DFT results

Task: estimate the r2SCAN+rVV10 result for the (010) surface plane of monoclinic NiCoFe2 (Cm) (3.8 Å film) (remark: doubtful: it includes the strain energy of another functional's geometry).
Answer: surface energy 2.72 J/m²